Calculated properties

| formula | symmetry | method | result |
|---|---|---|---|
| Sc2Rh5CuB2 | P4/mbm | r²SCAN | ε$_{2}$ at 3 eV excluding the intraband (Drude) term 14; ε$_{2}$ at 5 eV excluding the intraband (Drude) term 10 |
| Sc4BiSe2 | Cmcm | r²SCAN | mean Bader atomic volume of scandium 14.2 Å³; mean Bader atomic volume of bismuth 42.4 Å³; mean Bader atomic volume of selenium 29.9 Å³ |
| monoclinic C$_{2}$H$_{6}$TeI$_{2}$ | C2/c, monoclinic | HSE | computed E$_{g}$ (direct) 2.25 eV; bandgap calculated with spin–orbit coupling (SOC) 2.09 eV; computed smallest same-k valence-to-conduction gap with SOC 2.11 eV |
| trigonal NaBaPuCl$_{6}$ | P$\bar{3}$1c, trigonal | r2SCAN+rVV10 | magnetic moment 0.6 Bohr magnetons per atom |
| monoclinic Rb$_{2}$KCeBr$_{6}$ | P2$_{1}$/c, monoclinic | r2SCAN+U | magnetic moment 0.1 Bohr magnetons per atom |
| monoclinic RbV$_{2}$O$_{6}$H | C2/c, monoclinic | r2SCAN + spin-orbit coupling | r2SCAN gap with SOC 3.52 eV |
| CaMgBi | I4/mmm | r2SCAN+rVV10 | V$_{zz}$(Ca) 0.26 ×10²¹ V/m²; η$_{Q}$(Ca) 0.00; magnitude of C$_{Q}$(Ca) 0.256 MHz; highest nuclear quadrupole resonance frequency of calcium 0.055 MHz; V$_{zz}$(Mg) -0.68 ×10²¹ V/m²; η$_{Q}$(Mg) 0.00 |
| rhombohedral Ca$_{7}$In$_{10}$ | R$\bar{3}$m, rhombohedral | r²SCAN | optical reflectivity R at 450 nm 58 %; optical reflectivity R at 550 nm 61 %; optical reflectivity R at 633 nm 61 %; optical reflectivity R at 650 nm 61 % |
| rhombohedral Ba$_{2}$NiRhZn$_{6}$ | R$\bar{3}$m, rhombohedral | r²SCAN | average net Bader charge per Ba atom 1.22 e; average net Bader charge per Ni atom -0.68 e; average net Bader charge per Rh atom -1.07 e; average net Bader charge per Zn atom -0.12 e |
| Sr3CePu2N6 | C2/m | r2SCAN shifted to the HSE06 gap | computed absorption onset relative to the band gap 0.00 eV; direct optical absorption onset E$_{onset}$ at 10 μm⁻¹ 1.86 eV; absorption coefficient at 589 nm from direct transitions 17 per μm; ideal PCE at 0.5 μm absorber thickness (direct transitions only) 33.2 % |
| monoclinic K$_{2}$NaZnB$_{5}$O$_{10}$ | C2/c, monoclinic | r2SCAN + spin-orbit coupling | magnitude of the valence-band spin splitting 0.00 meV; coefficient α of the SOC-induced valence-band spin splitting 0.00 eV Å; spin splitting of the conduction band 0.00 meV; spin-splitting strength α in the conduction band 0.00 eV Å |
| TaFe4Ir | F-43m | r²SCAN | Ta 5d projected DOS at the Fermi level (states/eV per Ta atom) 1.14; Fe 3d projected DOS at the Fermi level (states/eV per Fe atom) 0.91; Ir 5d projected DOS at the Fermi level (states/eV per Ir atom) 1.04 |
| tetragonal BaCo$_{2}$N$_{2}$ | I4/mcm, tetragonal | HSE | computed VBM–CBM gap 1.4 eV |
| rhombohedral Sr$_{2}$CuO$_{2}$F | R$\bar{3}$m, rhombohedral | r²SCAN | energy separation between the two highest valence bands 0.01 eV |
| PtSbTe | Pmn21 | r2SCAN+rVV10 | electronic DOS at the Fermi energy 0.52 per eV per atom |
| monoclinic BaCaCoN$_{2}$ | C2/m, monoclinic | r²SCAN | ΔE to next VB (same spin) 0.47 eV |